Calculated properties

ωB97X-D3(BJ) predicts that the gas-phase abstraction Ni(EtCp)2 + H → Ni(cyclo[C(CH2CH2)CHCHCHCH])(EtCp) + H2 has a Hirshfeld charge q(Ni) in the first product of 0.19 e, a length of the new H-H bond in the second product of 0.76 angstrom and a MBO of the newly formed H–H bond in the second product of 1.00.